## pristine C54 TiSi$_{2}$(001), B atom (bonded to 4 H and B) of intact adsorbed B2H6, adsorption density 0.64 nm⁻²
r2SCAN ΔSCF on r2SCAN+rVV10 geometries results
remark: not checked against measurements; the thin slab distorts; the surface is metastable, as it has a lower form; at best metastable, as a reacted form is lower
B 1s core-level shift in the initial-state approximation (referenced to B bonded to 4 H and B in gas-phase B$_{2}$H$_{6}$, with the pre-adsorption work function added): 0.13 eV